DFT results

Formula  Symmetry  observed  Method  Result
rhombohedral GaBAs$_{2}$  R3m  -  GGA-PBEsol  lowest zone-centre optic mode frequency (negative when imaginary) 82.07 cm⁻¹
argutite (GeO$_{2}$)  -  band gap 4.68 eV (rutile)  r²SCAN  calculated energy band gap 2.29 eV